Calculated properties

## Sr2Hf3O8 (No. 12), at 4.5 GPa
DFT-PBEsol results
remark: without LO-TO splitting
ω_max(Γ): 671 cm^-1

## BiSbSe3 (No. 11)
DFT-PBEsol results
remark: without LO-TO splitting
ω_max(Γ): 196 cm^-1

## Pt3Au2 (No. 164), +3% biaxial strain in the (11-20) plane
DFT (r2SCAN) results
remark: without LO-TO splitting
ω_max(Γ): 132 cm^-1

## AgCu (No. 194)
PET-OMat-S (machine-learned potential) results
remark: without LO-TO splitting
ω_max(Γ): 266 cm^-1

## La4O (No. 221), -2.4% biaxial strain in the (110) plane, other dimensions held
hybrid DFT (HSE06) results
remark: without LO-TO splitting
ω_max(Γ): 280 cm^-1

## AgGeTaO5 (No. 15)
MACE-MPA-0 (machine-learned potential) results
remark: without LO-TO splitting
ω_max(Γ): 875 cm^-1

## Al4GeO8 (No. 12), +2% uniaxial strain along [100], other dimensions held
DFT-PBEsol results
remark: without LO-TO splitting
ω_max(Γ): 865 cm^-1

## Ag2HgSiSTe3 (No. 8)
PET-OMAD-S (machine-learned potential) results
remark: without LO-TO splitting
ω_max(Γ): 507 cm^-1

## FrScTe2 (P63/mmc)
DFT (r2SCAN) results
remark: without LO-TO splitting
ω_max(Γ): 240 cm^-1

## AlGa2NAs2 (No. 44)
DFT (r2SCAN) results
remark: without LO-TO splitting
ω_max(Γ): 475 cm^-1

## SrAlGaB2O7 (No. 146), -1.5% biaxial strain in the (0001) plane
hybrid DFT (HSE06) results
remark: without LO-TO splitting
ω_max(Γ): 1319 cm^-1

## Ba2BiI (No. 166)
PET-OMAD-S (machine-learned potential) results
remark: without LO-TO splitting
ω_max(Γ): 95 cm^-1